r2SCAN+rVV10 run on a 3-atom Au cluster on Ag(111), lowest heaped or upright form finished: minimum intra-cluster Au-Au bond length = 2.62 Å, d_min to surface Ag = 2.69 Å, net Bader charge of the cluster = -0.52 e, net Hirshfeld spin moment of the cluster = 0.0 μ_B, metal–support adhesion energy of the whole cluster, with the free cluster held in its adsorbed shape (positive if bound) = 5.01 eV
ωB97X-D3(BJ) run on gas-phase proton-transfer reaction In(CH₃)₃ + CH₃OH → In(CH₃O)(CH₃)₂ + CH₄ finished: activation entropy ΔS‡ at 298 K and 1 bar for the singlet pathway from isolated reactants = -165.4 J/(mol K), zero-point energy of the singlet transition state relative to the separated reactants = -5.0 kJ mol⁻¹
transition-state theory on PBE0-D3(BJ) run on gas-phase reaction Ba(OtBu)2 → Ba(OH)(OtBu) + Me2C=CH2 (remark: not checked against measurements) finished: log10 of the HPL rate constant k∞ in s⁻¹ at 200 °C = -15.1, log10 of the HPL rate constant k∞ in s⁻¹ at 300 °C = -10.2, log10 of the HPL rate constant k∞ in s⁻¹ at 400 °C = -6.7
DLPNO-CCSD(T)/CBS//B3LYP-D4 plus ωB97M-V/SMD solvation run on the aqueous reaction HF + Si(NH2)(NHSiH3)3 → SiH3(NH2) + SiF(NH2)(NHSiH3)2, undissociated molecules at 1 mol/L in pure water, no explicit solvent (remark: checked against only a few measurements; the continuum hydrates HF too weakly) finished: free-energy change ΔG from reactants to products at 25 °C = -81.3 kJ mol⁻¹
DFT-r2SCAN run on hafnon (hafnium silicate), nearest-neighbor V_O–N_O pair, defect charge of +1 (remark: such values missed their lab check, which had only other elements; the frozen core may make Hf's shifts 10 to 20% too large) finished: Hf 4f binding energy shift relative to defect-free bulk in the initial-state approximation (single atom 1.9 Å from the defect centre) = 0.04 eV, Hf 4f binding energy shift relative to defect-free bulk in the initial-state approximation (single atom 3.3 Å from the defect centre) = -0.17 eV, Hf 4f binding energy shift relative to defect-free bulk in the initial-state approximation (single atom 3.5 Å from the defect centre) = 0.59 eV
rev-vdW-DF2 run on Si2H6 adsorbed on Si-terminated CoSi2(111) precovered with 16.1 Si per nm², 1.12 nm² cell finished: q_Bader(ads) = -0.05 e, ΔWF on adsorption = -0.05 eV, largest harmonic frequency of the adsorbed species = 2140 cm⁻¹
RPBE on rescaled r2SCAN geometries run on cubic ruthenium aluminide (RuAl) (Pm-3m), unsupported 1.9-nm-thick nanosheet with (110) faces, made, 9-atomic-layer slab, ordered F adsorption on the top side at a coverage of 7.9 × 10¹⁴ atoms/cm², conduction along [1-10] at 300 K (remark: not checked against measurements; for the clean film: functionals differ widely on its moments) finished: ballistic conductance ratio G/G_clean (same crystallographic direction) = 0.884
r2SCAN with semicore states run on amorphous In-Ga-Zn oxide (In:Ga:Zn = 2:2:1), O atom (bonded to 3 In at 2.07 to 2.11 Å), defect-free, quenched sample 8 (remark: such values missed their lab check; a learned potential made the glass) finished: ¹⁷O quadrupole coupling C_Q (eQV_zz/h) = 3.56 MHz
PBE0-D3(BJ)//ωB97X-D3(BJ) run on gaseous Ni(MeCp)2, name: bis(methylcyclopentadienyl)nickel (remark: not checked against measurements; the double hybrid and the other functionals disagree) finished: vertical electron detachment energy of the anion = 1.29 eV
r2SCAN on r2SCAN+rVV10 geometries run on bare Ge(100), with buckled dimers (p(2×2)), reacted NF3 (split into F2N (on Ge) and F (on Ge)), coverage 0.78 per nm² (remark: other products may be lower) finished: vacuum level (VL) shift due to the adsorbate, referenced to the adsorbate-free surface = 0.66 eV
r2SCAN with HSE06 band edges run on B-Ta2O5 (C2/c), Br on O's site, on the 4e site with 2 Ta neighbours at a mean 1.91 Å (remark: the host's gap is unsure; this method missed its lab check) finished: trap level E_t − E_v (+/3+) = 0.92 eV, trap depth E_c − E_t (+/3+) = 3.82 eV
PBEsol on rescaled r2SCAN geometries run on cubic aluminum (Al) (Fm-3m), cleavage along a (111) plane doped with Zn at Al sites, Zn coverage 3.63 atoms nm⁻² or 1 per 4 primitive 1×1 cells, no net cell charge, cleavage through a 2.30 Å interlayer gap (remark: not checked against measurements) finished: ideal work of separation to form two relaxed surfaces = 1.917 J m-2
DFT (LDA) run on rutile TiO2 with 2 Sc for Ti and 1 O vacancy in 8 formula units, lowest arrangement found, (101) film clamped to the lattice of SnO2, space group P1, the ideal rutile cell's axes (remark: the same calculation in r2SCAN+rVV10 missed its lab check; r2SCAN+rVV10 missed a lab check of how strain shifts anatase's soft mode; undoped rutile TiO2 comes out much too soft) finished: soft-mode frequency along the a axis = 88 cm⁻¹, ω_soft (E ∥ b) = 88 cm⁻¹, polar soft-mode frequency ω_SM along c = 257 cm⁻¹, soft-mode fraction of the ionic dielectric constant along a = 0.11, Δε_soft/ε_ion along b = 0.11, fractional soft-mode contribution to ε_ion along c = 0.25
r2SCAN with a full core hole run on In₂O₃ (amorphous), O atom (of a hydroxyl; neighbours In at 2.18 Å (which has 5 O), In at 2.20 Å (6 O), In at 2.25 Å (5 O); H at 0.972 Å; 0.97 Å from the defect) at interstitial H (charge +1; as a hydroxyl; nearest metals In at 2.6 Å, In at 2.6 Å, In at 2.7 Å, In at 3.1 Å and In at 3.3 Å) (remark: such values missed their lab check; a learned potential made the glass) finished: O K-edge absorption onset shift relative to the same atom without the defect = 2.34 eV, O K-edge absorption centroid shift relative to the same atom without the defect = 1.03 eV
LAK on r2SCAN geometries run on a-In-Ga-O (cation ratio In:Ga = 3:1), O atom (bonded to 1 In and 2 Ga; 3.51 Å from the defect) at interstitial H (charge +1; as a hydroxyl; nearest metals Ga at 2.5 Å, In at 2.7 Å, Ga at 2.9 Å, Ga at 3.2 Å and In at 3.2 Å) (remark: such values missed their lab check; a learned potential made the glass) finished: ¹⁷O quadrupole coupling C_Q (eQV_zz/h) = 4.63 MHz
HISS run on a Ge dangling bond (backed by three O) near the interface of GeO2 on Ge(001), 3.7 Å into the amorphous GeO2 from interface 2, total charge 0, reaction: Ge-H → bare Ge + H on a nearby anion (remark: one path at one site in one model; not checked against measurements) finished: forward reaction barrier = 1.38 eV, activation energy for the reverse reaction, E_a,r = 0.09 eV, energy of reaction (final minus initial state) = 1.29 eV
DFT-r2SCAN run on hexagonal ruthenium (Ru) (P6₃/mmc), cleavage fracture along a (0001) sheet of H_i defects, H coverage 3.95 atoms nm⁻² or 1 per 4 primitive 1×1 cells, no net cell charge, cleavage through a 2.13 Å interlayer gap finished: cohesive stress at a rigid separation of 2.2 Å = 6.25 GPa
DFT-HSE06 run on substitutional Cl at the O site in an amorphous Al₂O₃ stack between TaN(001) electrodes with 4.8 extra O/nm², 2.0 angstrom from the electrode's outer atomic plane at interface no. 1, bonding partners 2 Al and 1 Ta, 8.0×10¹³ per square centimetre (remark: one site in one model) finished: ΔN_Bader of the electrode due to the defect (positive for electrons gained) = 0.46, Bader charge on Cl = -0.80 e
transition-state theory on r2SCAN+rVV10 run on OH-terminated amorphous TiO₂ (4.1 OH nm⁻²), reaction Ru(PhEt)(Et-chd) → Ru(PhEt)* + Et-chd (Ru(PhEt)(Et-chd) = (1-ethyl-1,4-cyclohexadiene)(ethylbenzene)ruthenium), surface cell area 1.46 nm², p = 10 Pa (remark: this method missed its lab check on sticking probabilities; a higher saddle may lie on the way; a lower path may exist; an upper limit; crowded by its periodic images; its electronic state is in doubt; may be too low, as electrons probably enter the slab's coarsely sampled conduction band; one patch of a glass that a learned potential made) finished: Arrhenius activation energy of the reaction from the adsorbed state at 250 °C = 1.25 eV, log10 of the forward prefactor in s⁻¹ at 250 °C, with the adsorbed state as the initial state = 12.8, log10[k(250 °C)/s⁻¹] for the adsorbed precursor state reacting = 0.8
DFT-HSE06 run on gallium nitride (GaN), nearest-neighbor Hᵢ–V_Ga pair, charge +1, spin 3/2, about Cs symmetry, nucleus: Ga with 4 N at 1.93 to 1.95 Å, 1.94 Å from the atom with the most spin, mean of 2 alike (remark: a state with opposed spins is lower; the ground state is unsure; the isotropic part lacks core polarization) finished: A_iso(⁶⁹Ga) = -33.7 MHz, ⁶⁹Ga anisotropic hyperfine parameter b (A∥ = a + 2b) = -0.33 MHz
RPBE on rescaled r2SCAN geometries run on cubic molybdenum (Mo) (Im-3m), unsupported 1.12-nm-thick nanosheet with (110) faces, made, 5-atomic-layer slab, ordered H adsorption on the top side at a coverage of 7.1 × 10¹⁴ atoms/cm², conduction along [1-1-1] at 300 K (remark: not checked against measurements) finished: ballistic conductance per unit width for a Fermi level shift of -0.2 eV = 15.5 G₀/nm, ballistic conductance per unit width for a Fermi level shift of -0.1 eV = 15.8 G₀/nm, ballistic conductance per unit width for a Fermi level shift of +0.1 eV = 18.7 G₀/nm, ballistic conductance per unit width for a Fermi level shift of +0.2 eV = 20.0 G₀/nm
scalar-relativistic PBE0 run on an isolated pair of neutral H and Al atoms, lowest electronic state found, relative to the separate atoms (remark: not checked against measurements) finished: pair potential V(r) at r = 0.05 Å = 2741.3 eV, pair potential V(r) at r = 0.07 Å = 1769.0 eV, pair potential V(r) at r = 0.1 Å = 1072.4 eV, pair potential V(r) at r = 0.125 Å = 762.1 eV, pair potential V(r) at r = 0.15 Å = 564.1 eV, pair potential V(r) at r = 0.2 Å = 335.5 eV
r2SCAN+rVV10 run on isolated slab with 6 metal-atom layers built from bulk P21/c ZrO₂ in the (-111) orientation, bare, doped with 1 La for Zr and 1 interstitial H per 44 Å² cell, dopants in the second cation layer (remark: this method missed its lab check) finished: E_seg vs. slab center (negative favors segregation) = -0.074 eV per La
DD-PBE0 on r2SCAN geometries run on amorphous BN (sp²-bonded) containing one interstitial Cu atom, E_F halfway between the valence and conduction band edges (remark: not checked against measurements; the glass is a bond-switching model; the guest binds to a flaw of the glass in some cells) finished: stable charge state q = 1 e